According to r2SCAN+rVV10, C$_4$H$_5$ClN$_2$O$_4$ (P2$_1$/c) (P = 6 GPa) (remark: doubtful) has a direction-averaged hole mass m$_h$ (harmonic mean) of 4.551 m_e. At the r2SCAN+D3(BJ) level, C6H6Al2F2O4 (P-1) (remark: doubtful) shows a direction-averaged hole mass m$_h$ (harmonic mean) of 1.750 m_e. At the GGA-PBEsol level, Mg$_4$CdZnS$_6$ (P2/m) (P = 8 GPa) shows a direction-averaged hole mass m$_h$ (harmonic mean) of 0.682 m_e. According to r2SCAN+rVV10, SrPb2Br6 (R-3m) has a direction-averaged hole mass m$_h$ (harmonic mean) of 1.843 m_e.